harmonic transition-state theory on r2SCAN+rVV10//rev-vdW-DF2 gives the elementary step HCOOH* → HCO* + OH* over Ru(10-15) in the presence of 8.9 preadsorbed CO species per nm² (in-plane cell area 1.35 nm²) (remark: the same calculation in rev-vdW-DF2 missed its lab check on clean surfaces' barriers; the layer rearranges into a higher form than its reference, and a lower one may exist; the barrier may be too high, as the path starts above the reactants' lowest state; the search may have missed a lower arrangement of the layer) a log10 of the forward rate constant in s⁻¹ (200 °C) of 1.6, a log10 of the forward rate constant in s⁻¹ (300 °C) of 3.4, a log10 of the forward rate constant in s⁻¹ (400 °C) of 4.7 and a log10 of the backward rate constant in s⁻¹ (300 °C, per site at unit coverages) of -1.4.
harmonic transition-state theory on rev-vdW-DF2 predicts that the reaction Rh(acac)(cod)* + O* → Rh(cod)* + CH3C(O)2CHC(CH3)O* on Rh(111) precovered with 7.6 O per nm² (1.57 nm² cell, acac: acetylacetonate, cod: 1,5-cyclooctadiene) (remark: this method missed its lab check on clean surfaces' barriers; the layer rearranges into a higher form than its reference, and a lower one may exist; the layer has a lower arrangement that the search missed; the barrier may be too high, as the path starts above the reactants' lowest state; the search may have missed a lower arrangement of the layer; the barrier may be too low, as DFT didn't follow the whole path; DFT didn't follow the whole path; may be too fast, as any rise to the separated fragments isn't counted) has a log10 of the forward rate constant in s⁻¹ (200 °C, per site at unit coverages) of -6.3, a log10 of the forward rate constant in s⁻¹ (300 °C, per site at unit coverages) of -3.1 and a log10 of the forward rate constant in s⁻¹ (400 °C, per site at unit coverages) of -0.9.